First-principles data

PBEsol on r²SCAN+rVV10 geometries gives a substrate-free Hf0.5Zr0.5O2 film 8 cation layers thick, cut parallel to the (100) plane of the tetragonal P42/nmc crystal (indexed on a 3.6 × 3.6 × 5.2 Å cell, Hf and Zr in alternate planes, with 5 H2O taken up on each face per 37 Å² cell) (remark: not checked against measurements; it may have no barrier to the lower form; only metastable) an E − E_ref (ref.: bulk monoclinic P21/c with isolated H2O at 0 K) of -157.7 meV per cation.